Simulation summary

| Compound | Functional | Harmonic average of the effective mass of holes over crystal directions [m_0] |
|---|---|---|
| spinel CdAl2S4 | PBEsol+D3 | 0.624 |